HISS run on monoclinic zirconia (P2₁/c, No. 14), carbon at the oxygen position (C_{O}), at the O site with 3 Zr neighbors (average distance 2.09 Å), spin moment 0 μB in the +6 charge state and 1 μB in the +5 charge state (remark: it has rearranged away from the named sites; one charge is never the lowest (negative U); an unsure charge correction; such barriers missed their lab check, and real ones can be far lower) finished: activation barrier for capture of an electron at charge +6, Marcus model = 0.04 eV
r2SCAN run on zinc-blende SiGe (F-43m), P on Si's site next to a vacancy of Ge, an ordered alloy, net spin 0 μB at charge -1 and 1 μB at charge -2 (remark: the same atoms are lower as another defect; other motions may carry the capture; one charge would lose its carrier to a band; such barriers missed their lab check, and real ones can be far lower) finished: Marcus barrier height for hole trapping at the defect with charge -2 = 1.17 eV
HISS run on HZO (HfZrO₄) (Pc, No. 7), sulfur at the oxygen position (S_{O}), O site, 2 Hf + 1 Zr neighbours at a mean 2.11 Å, net moment 1 μB at charge +3 and 0 μB at charge +2, metastable form at charge +2 (remark: one charge is never the lowest (negative U); the carrier changes its orbital on the way; such barriers missed their lab check, and real ones can be far lower) finished: activation barrier for capture of an electron at charge +3, Marcus model = 2.13 eV
HSE06 run on α-alumina (R3̄c, No. 167), tungsten at the aluminum position (W_{Al}), total spin moment of 1 μB in the +2 charge state and 2 μB in the +1 charge state (remark: a lower state was found; such barriers missed their lab check, and real ones can be far lower) finished: Marcus barrier height for hole trapping at the defect with charge +1 = 0.82 eV
HISS run on monoclinic hafnium oxide (P2₁/c, No. 14), tungsten interstitial (Wᵢ), total spin moment of 0 μB in the +2 charge state and 1 μB in the +1 charge state (remark: other motions may carry the capture; the host also self-traps holes; such barriers missed their lab check, and real ones can be far lower) finished: Marcus barrier height for hole trapping at the defect with charge +1 = 1.70 eV
r2SCAN run on zinc-blende GaAs (F-43m), Cl on As's site, net spin 1 μB at charge +1 and 0 μB at charge 0 (remark: one charge is never the lowest (negative U); one vibration describes it poorly; from an extrapolated curve; such barriers missed their lab check, and real ones can be far lower) finished: activation barrier for capture of an electron at charge +1, Marcus model = 0.11 eV, classical barrier to hole trapping by the defect in charge state 0, from configuration-coordinate curves = 0.09 eV, Marcus barrier height for hole trapping at the defect with charge 0 = 0.00 eV
r2SCAN run on c-silicon, germanium–fluorine defect pair (Ge_{Si}–Fᵢ), spin-polarized, total moment 1 μB at charge state 0 and 0 μB at charge state -1, not the lowest-energy structure but a metastable one at charge state -1 (remark: one charge is never the lowest (negative U); it has rearranged away from the named sites; the pair isn't bound at some charges; one charge would lose its carrier to a band; from an extrapolated curve; such barriers missed their lab check, and real ones can be far lower) finished: activation barrier for capture of an electron at charge 0, Marcus model = 0.13 eV, Marcus barrier height for hole trapping at the defect with charge -1 = 1.68 eV
DD-r2SCAN run on bixbyite indium oxide, tin–vacancy defect pair (Sn_{In}–Va_{O}), at the In site with 6 O neighbors (average distance 2.19 Å), spin moment 0 μB in the +3 charge state and 1 μB in the +2 charge state (remark: one charge is never the lowest (negative U); the pair isn't bound at some charges; the host also self-traps holes; from an extrapolated curve; such barriers missed their lab check, and real ones can be far lower) finished: Marcus barrier height for hole trapping at the defect with charge +2 = 1.64 eV
r2SCAN run on 3C-silicon carbide, molybdenum at the silicon position (Mo_{Si}), total spin moment of 0 μB in the +2 charge state and 1 μB in the +1 charge state (remark: such barriers missed their lab check, and real ones can be far lower) finished: activation barrier for capture of an electron at charge +2, Marcus model = 0.91 eV, classical barrier to hole trapping by the defect in charge state +1, from configuration-coordinate curves = 0.01 eV, Marcus barrier height for hole trapping at the defect with charge +1 = 0.01 eV
HSE06 run on α-quartz silica (P3₂21, No. 154), zirconium–vacancy defect pair (Zr_{Si}–Va_{Si}), total spin moment of 0 μB in the 0 charge state and 1 μB in the -1 charge state (remark: a lower electronic state was found; the carrier changes its orbital on the way; one vibration describes it poorly; such barriers missed their lab check, and real ones can be far lower) finished: activation barrier for capture of an electron at charge 0, Marcus model = 0.15 eV, classical barrier to hole trapping by the defect in charge state -1, from configuration-coordinate curves = 0.00 eV, Marcus barrier height for hole trapping at the defect with charge -1 = 0.09 eV
r2SCAN run on anatase titanium dioxide (I4₁/amd, No. 141), magnesium at the titanium position (Mg_{Ti}), total spin moment of 1 μB in the +1 charge state and 0 μB in the 0 charge state (remark: the same atoms are lower as another defect; from an extrapolated curve; such barriers missed their lab check, and real ones can be far lower) finished: activation barrier for capture of an electron at charge +1, Marcus model = 0.49 eV
DD-r2SCAN run on wurtzite AlN (P63mc), vacancy of Al next to a vacancy of N, net spin 0 μB at charge 0 and 1 μB at charge -1 (remark: a lower electronic state was found; other motions may carry the capture; such barriers missed their lab check, and real ones can be far lower) finished: Marcus barrier height for hole trapping at the defect with charge -1 = 0.38 eV